gas-phase ion-pair formation e⁻ + Me2SO2 → CH3SO2⁻ + CH3⁺ + e⁻, parent molecule: dimethyl sulfone; PBE0-D3(BJ)//ωB97X-D3(BJ) (remark: not checked against measurements); thermochemical threshold energy at 0 K: 10.64 eV
gas-phase dissociative ionization e⁻ + Co(OMe)2 → Co(OMe) + OCH3⁺ (rearranged) + 2 e⁻; r2SCAN-D4//ωB97X-D3(BJ) (remark: not checked against measurements; a ground state's spin is unsure); thermochemical threshold energy at 0 K: 11.29 eV
the gas-phase dissociative electron attachment e⁻ + c-C4H2F4 → C4HF4 (SMILES FC1(F)[C]=CC1(F)F) + H⁻, parent molecule: 3,3,4,4-tetrafluorocyclobutene; ωB97M-V//ωB97X-D3(BJ) (remark: not checked against measurements); thermochemical threshold energy at 0 K: 4.25 eV
the gas-phase dissociative ionization e⁻ + MoBr2(CO)2 → MoBr(CO)2 + Br⁺ + 2 e⁻; ωB97M-V//ωB97X-D3(BJ) (remark: not checked against measurements; a ground state's spin is unsure); thermochemical threshold energy at 0 K: 15.04 eV
gas-phase dissociative ionization e⁻ + OsMe3 → OsMe2⁺ + CH3 + 2 e⁻; ωB97M-V//ωB97X-D3(BJ) (remark: not checked against measurements); thermochemical threshold energy at 0 K: 10.09 eV
ionizing collision of an electron with a free ZrCl(NH2)2 molecule producing Zr(NH2)2 + Cl⁺ + 2e; B2GP-PLYP-D3(BJ)//ωB97X-D3(BJ) (remark: not checked against measurements; a ground state's spin is unsure); thermochemical threshold energy at 0 K: 18.44 eV
gas-phase dissociative ionization e⁻ + ZnMe(SMe) → Zn(SMe)⁺ + CH3 + 2 e⁻; B2GP-PLYP-D3(BJ)//ωB97X-D3(BJ) (remark: not checked against measurements); thermochemical threshold energy at 0 K: 10.78 eV
gas-phase dissociative ionization e⁻ + Si(OH)(OEt) → Si(OH)⁺ + OEt + 2 e⁻; CCSD(T)//ωB97X-D3(BJ) (remark: not checked against measurements; a structure keeps a stray imaginary mode); thermochemical threshold energy at 0 K: 11.49 eV
gas-phase dissociative ionization e⁻ + BCl(NMe2) → BCl⁺ + NMe2 + 2 e⁻; B2GP-PLYP-D3(BJ)//ωB97X-D3(BJ) (remark: not checked against measurements); thermochemical threshold energy at 0 K: 13.53 eV
the gas-phase dissociative ionization e⁻ + SiCl3(NHMe) → SiCl3 + NHMe⁺ (rearranged) + 2 e⁻; PBE0-D3(BJ)//ωB97X-D3(BJ) (remark: not checked against measurements); thermochemical threshold energy at 0 K: 10.32 eV
the gas-phase dissociative electron attachment e⁻ + n-C4H10 → CH3CHCH2CH3 + H⁻, parent molecule: butane; CCSD(T)//ωB97X-D3(BJ) (remark: not checked against measurements); thermochemical threshold energy at 0 K: 3.45 eV
gas-phase ion-pair formation e⁻ + CuCp(C2Me2) → CuCp⁻ + MeC≡CMe⁺ + e⁻, C2Me2: 2-butyne; ωB97M-V//ωB97X-D3(BJ) (remark: not checked against measurements; a structure keeps a stray imaginary mode); thermochemical threshold energy at 0 K: 10.07 eV
electron-induced dipolar dissociation of gaseous PtF2 into F⁻ and PtF⁺; PBE0-D3(BJ)//ωB97X-D3(BJ) (remark: not checked against measurements; a ground state's spin is unsure); thermochemical threshold energy at 0 K: 11.14 eV
gas-phase ion-pair formation e⁻ + MgCp(NCO) → Mg(NCO)⁺ + Cp⁻ + e⁻; PBE0-D3(BJ)//ωB97X-D3(BJ) (remark: not checked against measurements); thermochemical threshold energy at 0 K: 9.64 eV
ionizing collision of an electron with a free VOCl3 molecule producing VCl3 + O⁺ + 2e; B2GP-PLYP-D3(BJ)//ωB97X-D3(BJ) (remark: not checked against measurements); thermochemical threshold energy at 0 K: 20.17 eV
the gas-phase dissociative electron attachment e⁻ + P(SH) → P + SH⁻; PBE0-D3(BJ)//ωB97X-D3(BJ) (remark: not checked against measurements; a ground state's spin is unsure); thermochemical threshold energy at 0 K: 0.67 eV
neutral loss of NH2 on electron ionization of gaseous W(NH2)3 (products: W(NH2)2⁺ + NH2 + 2 e⁻); PBE0-D3(BJ)//ωB97X-D3(BJ) (remark: not checked against measurements); thermochemical threshold energy at 0 K: 10.56 eV
gas-phase ion-pair formation e⁻ + GaMe3(NMe3) → GaMe2(NMe3)⁺ + CH3⁻ + e⁻; r2SCAN-D4//ωB97X-D3(BJ) (remark: not checked against measurements); thermochemical threshold energy at 0 K: 8.01 eV
capture of a free electron by vapor-phase In(OH)3 with dissociation to In(OH)2⁻ + OH; PBE0-D3(BJ)//ωB97X-D3(BJ) (remark: not checked against measurements); thermochemical threshold energy at 0 K: 1.07 eV
gas-phase dissociative electron attachment e⁻ + Se(OH)(OEt) → Se(OEt)⁻ + OH; CCSD(T)//ωB97X-D3(BJ) (remark: not checked against measurements); thermochemical threshold energy at 0 K: 1.03 eV
the gas-phase dissociative electron attachment e⁻ + Ni(C2Me2)(CO)3 → Ni(CO)3⁻ + MeC≡CMe, C2Me2: 2-butyne; r2SCAN-D4//ωB97X-D3(BJ) (remark: not checked against measurements); thermochemical threshold energy at 0 K: -0.68 eV
gas-phase dissociative electron attachment e⁻ + ZnCpEt → ZnCp⁻ + C2H5; ωB97M-V//ωB97X-D3(BJ) (remark: not checked against measurements); thermochemical threshold energy at 0 K: 1.01 eV
capture of a free electron by vapor-phase Ni(CO)2(N2) with dissociation to Ni(CO)2⁻ + N2; B2GP-PLYP-D3(BJ)//ωB97X-D3(BJ) (remark: not checked against measurements; the double hybrid and the other functionals disagree; spin-contaminated); thermochemical threshold energy at 0 K: 2.22 eV
gas-phase ion-pair formation e⁻ + Sn(OMe)2 → Sn(OMe)⁺ + OCH3⁻ + e⁻; r2SCAN-D4//ωB97X-D3(BJ) (remark: not checked against measurements); thermochemical threshold energy at 0 K: 8.45 eV